We ran GGA-PBEsol on In_2 cluster adsorbed on Ta(110) (putative global minimum, unreacted with the surface) (remark: the same calculation in r2SCAN+rVV10 missed its lab check) and found that its energy released per atom when isolated adatoms aggregate into the cluster (positive if exothermic) is 0.12 eV, its E_(N−1) + E1 − EN (adsorbed clusters and isolated adatom) is 0.24 eV and its mean adsorption energy per atom relative to free atoms (positive = exothermic) is 3.21 eV.
When one NH3 molecule in SiO2 in a low-density amorphous state (at the transition state in the bottleneck of one simulation cell, within a ring of 9 Si and 9 O, centered 2.58 Å from the nearest atom of the unperturbed glass, shortest contact H···O 2.24 Å) is calculated with r²SCAN+rVV10 (remark: the glass is a bond-switching model), the rigid-host harmonic ω_max of the guest is 3590 cm⁻¹, the 2nd highest harmonic normal-mode frequency of the gas species with the glass network fixed is 3570 cm⁻¹, the rigid-host harmonic frequency ω of guest mode 3 (in descending order of frequency) is 3460 cm⁻¹, the guest harm. vib. freq. (4th highest, glass fixed) is 1650 cm⁻¹, the guest harm. vib. freq. (5th highest, glass fixed) is 1640 cm⁻¹ and the guest harm. vib. freq. (6th highest, glass fixed) is 1090 cm⁻¹.
When a Zn atom (bonded to 4 O; 2.59 Å from the defect) at interstitial H (charge +1; as a hydroxyl; nearest metals Ga at 2.4 Å, Zn at 2.5 Å, Zn at 2.6 Å, Zn at 2.8 Å and Ga at 2.9 Å) in a-In–Ga–Zn–O with cation ratio In:Ga:Zn = 1:1:2 is calculated with r²SCAN (remark: not checked against measurements; a learned potential made the glass; without the cell's charged background, about 0.2 eV higher per unit of positive charge; with the core hole its sign may differ), the Zn 1s binding energy shift in the initial-state approximation, relative to the Zn mean in the pristine film is 0.45 eV and the initial-state Zn 1s core-level binding energy shift relative to the same atom in the defect-free structure is 0.44 eV.
When the gas-phase reaction HfCl2 → HfCl + Cl is calculated with ωB97M-V//PBE0-D3(BJ) (remark: not checked against measurements; spin-contaminated; spin-orbit coupling is treated only roughly), the BDE_298 is 518.3 kJ/mol, the Gibbs free energy of reaction at 298 K and 1 bar is 483 kJ/mol, the Gibbs free energy of reaction at 500 K and 1 bar is 458 kJ/mol and the Gibbs free energy of reaction at 700 K and 1 bar is 433 kJ/mol.